{"compound": "rhombohedral Pd₄Rh", "space_group": "R3̄m", "system": "(101̄1) facet, 4.7 Å film", "method": "rev-vdW-DF2", "work function [eV]": 5.21}
{"compound": "ErFe2B2", "space_group": "I4/mmm", "system": "(100) surface, 3.6 Å film", "method": "TM", "work function [eV]": 3.14}
{"compound": "Hf2S", "space_group": "P-3m1", "system": "(11-20) surface, 5.1 Å film", "method": "r²SCAN+SOC", "work function [eV]": 3.51}
{"compound": "rhombohedral GaZr₂N", "space_group": "R3m", "system": "(112̄0) facet, 4.8 Å film", "method": "r²SCAN+SOC", "work function [eV]": 3.35}
{"compound": "MnP-type VS", "system": "(110) facet, 6.9 Å film", "method": "DFT (PBEsol)", "work function [eV]": 4.19}
{"compound": "SrRhZn", "space_group": "P4/nmm", "system": "(100) surface, 9.0 Å film", "method": "DFT (PBEsol)", "work function [eV]": 3.18}
{"compound": "Ta3Nb4Mn", "space_group": "P4/mmm", "system": "(110) surface, 11.3 Å film", "method": "DFT (r2SCAN)", "remark": "doubtful: the cells may be in different spin or electronic states, so their differences needn't come from the stated change", "work function [eV]": 4.57}
{"compound": "orthorhombic WUC₂", "space_group": "Pnma", "system": "(001) facet, 11.0 Å film", "method": "PBEsol+SOC", "work function [eV]": 4.85}
{"compound": "CoNiCu", "space_group": "P4/nmm", "system": "(100) surface, 3.7 Å film", "method": "rev-vdW-DF2", "work function [eV]": 4.68}
{"compound": "hexagonal FeMnSi", "space_group": "P6̄2m", "system": "(101̄0) facet, 10.9 Å film", "method": "DFT (r2SCAN)", "work function [eV]": 4.40}
{"compound": "orthorhombic CoFe₅Hf₆", "space_group": "Immm", "system": "(001) facet, 13.2 Å film", "method": "DFT (r2SCAN)", "remark": "doubtful", "work function [eV]": 4.51}
{"compound": "Ti4GaC2Se", "space_group": "P-6m2", "system": "(11-20) surface, 4.7 Å film", "method": "r²SCAN+D3(BJ)-ATM", "work function [eV]": 3.87}
{"compound": "IrPd3", "space_group": "I4/mmm", "system": "(100) surface, 5.8 Å film", "method": "DFT (PBEsol)", "work function [eV]": 5.29}
{"compound": "L12 Pt₃Cr", "system": "(311) facet, 4.7 Å film", "method": "DFT (PBEsol)", "work function [eV]": 5.42}
{"compound": "ZrCu2Ga", "space_group": "Fm-3m", "system": "(110) surface, 8.7 Å film", "method": "rev-vdW-DF2", "work function [eV]": 4.74}
{"compound": "UPtSn", "space_group": "P-62m", "system": "(10-10) surface, 12.6 Å film", "method": "PBEsol+D3(BJ)-ATM", "work function [eV]": 3.38}
{"compound": "Cu2SnCl6", "system": "neutral Sn vacancy in a sheet, 36-atom cell", "method": "DFT (PBEsol)", "work function [eV]": 6.17}
{"compound": "Ti4Ga5Sn", "space_group": "P4/m", "system": "(110) surface, 17.9 Å film", "method": "DFT (PBEsol)", "work function [eV]": 3.75}
{"compound": "rhombohedral CuAu₂Sr", "space_group": "R3̄m", "system": "(112̄0) facet, 11.1 Å film", "method": "hybrid DFT (HSE06)", "work function [eV]": 3.51}
{"compound": "tetragonal Co₄Fe", "space_group": "I4/m", "system": "(110) facet, 13.2 Å film", "method": "WC", "work function [eV]": 4.05}
{"compound": "GaZn₂Y", "system": "film, in (101̄0) orientation,, about 7 Å thick (on the ordered crystal's own axes), with Dy for the outermost Y", "method": "DFT (PBEsol)", "remark": "doubtful: the run may have ended in a false, metastable or unconverged electronic or spin state", "work function [eV]": 3.11}
{"compound": "YScInAl", "space_group": "F-43m", "system": "(110) surface, 12.5 Å film", "method": "r²SCAN+SOC", "work function [eV]": 3.68}
{"compound": "orthorhombic AgPtLa₂Mg₄", "space_group": "Amm2", "system": "(110) facet, 3.9 Å film", "method": "HSEsol", "work function [eV]": 2.91}
{"compound": "monoclinic Pd₅Pt", "space_group": "C2/m", "system": "(100) facet, 6.7 Å film", "method": "DFT (LDA)", "work function [eV]": 5.64}
{"compound": "tetragonal V₂Ti₂ZrN₅", "space_group": "I4/mmm", "system": "(110) facet, 8.5 Å film", "method": "r²SCAN+SOC", "work function [eV]": 2.77}
{"compound": "tetragonal ZnCu₂La₃", "space_group": "P4/mmm", "system": "(110) facet, 7.7 Å film", "method": "DFT (PBEsol)", "work function [eV]": 3.02}
{"compound": "orthorhombic CuPd₂Ca₂", "space_group": "Immm", "system": "(100) facet, 4.2 Å film", "method": "HISS", "work function [eV]": 3.22}
{"compound": "trigonal Ga₂AgPd₂Sc", "space_group": "P3̄m1", "system": "(101̄0) facet, 7.6 Å film", "method": "DFT (LDA)", "work function [eV]": 4.75}
{"compound": "hexagonal CuCo₅", "space_group": "P6̄m2", "system": "(112̄0) facet, 4.9 Å film", "method": "hybrid DFT (HSE06)", "remark": "doubtful: the run may have ended in a false, metastable or unconverged electronic or spin state", "work function [eV]": 4.32}
{"compound": "Co2Ag2Cu3", "space_group": "C2/m", "system": "(100) surface, 8.5 Å film", "method": "DFT (r2SCAN)", "work function [eV]": 4.24}
{"compound": "tetragonal SnNi₂Zr₂", "space_group": "P4₂/mnm", "system": "(100) facet, 10.5 Å film", "method": "hybrid DFT (HSE06)", "work function [eV]": 3.52}
{"compound": "orthorhombic Ag₃Au₂", "space_group": "Immm", "system": "(001) facet, 14.3 Å film", "method": "v2-sregTM", "remark": "doubtful", "work function [eV]": 4.26}